According to r2SCAN, a neutral P-on-Ga antisite (site 2 of 3) in InGa5P4As2 [C222] (24-atom cell) has a mean outward shift of the defect site's first shell of neighbours of 0.022 Å and a largest shift of a host atom of 0.063 Å.
According to PBEsol+DMFT, triclinic BaCrP$_{2}$O$_{7}$ [P$\bar{1}$, no. 2] has a largest lasting moment of a d shell in the paramagnet of 3.926 μB and a largest instantaneous moment of a d shell of 3.969 μB.
According to GAM, the (100) facet of monoclinic Au$_{8}$In [C2/m, no. 12] (17.2 Å thick) (remark: doubtful: it includes the strain energy of another functional's geometry) has a surface energy of 0.71 J/m2.
According to optPBE-vdW, a neutral B interstitial in Ni7Al [Fm-3m] (32-atom cell) (remark: doubtful) has a net spin moment of the cell of 7.499 μB.
At the HSE06+D3 level, monoclinic AsSeCl [C2/m, no. 12] shows a mean spacing of the layers of 6.304 Å.
According to HSE06, the (110) surface of Fe2CoPtNi2 [P4mm] (7.3 Å film) (remark: doubtful: it includes the strain energy of another functional's geometry) has a surface energy of 1.79 J/m2.
According to PBEsol, the (10-10) surface of Zn3S2Te [P63mc] (10.3 Å film) has an ionization energy of 4.51 eV.
According to LDA, a freestanding sheet of monoclinic SbAsO$_{3}$ [P2$_{1}$/c, no. 14] (1-layer) (remark: doubtful: it includes the strain energy of another functional's geometry) has a formation energy of -1.50 eV/atom.
According to r2SCAN, the (001) surface of HfGaAl [P4/nmm] (20.9 Å film) has a surface energy of 1.65 J/m2.
According to vdW-DF2, the (110) facet of tetragonal IrPt$_{8}$ [I4/mmm, no. 139] (11.7 Å thick) has a density of states within about 0.2 eV of the Fermi level of 1.834 states/eV per atom.
According to r2SCAN, the (001) surface of MnCo2 [Cmcm] (3.9 Å film) (remark: doubtful) has a surface energy of 1.10 J/m2.
At the PBEsol level, a neutral Ba monovacancy in tetragonal BaPd$_{4}$SnP$_{2}$ [P4/mmm, no. 123] (supercell size: 32 atoms, reference: pure elements) shows a formation energy of 3.55 eV.
At the r2SCAN level, orthorhombic Zr$_{2}$AuC [Cmcm, no. 63] shows a lattice constant a of 3.277 Å, a lattice constant b of 17.31 Å, a lattice constant c of 4.697 Å, a density of 9.758 g/cm³, a mean distance to the nearest neighbour of 2.423 Å and a shortest distance between two atoms of 2.294 Å.
At the HSE06 level, a (11$\bar{2}$0) slab of Ga$_{4}$AlN$_{2}$P$_{3}$ (thickness: approx. 7 Å, indexing: ordered cell) (remark: doubtful: this k-mesh is coarse for a metal) shows an ionization energy of 5.91 eV.
At the LDA level, Zn substituting for Fe (site 1 of 3) in W2Fe3Al2 [R3m] (1 in 12) shows a calculated gap between filled and empty levels of 0.000 eV.
According to PBEsol, neutral Co on the Zr site in cubic Zr$_{4}$Co$_{7}$Ge$_{6}$ [Im$\bar{3}$m, no. 229] (supercell size: 34 atoms, reference: pure elements) has a formation energy of 3.09 eV.